Hf₃Fe (Cmcm); r2SCAN meta-GGA; N(E) within ~0.4 eV of E_F: 1.083 states/eV per atom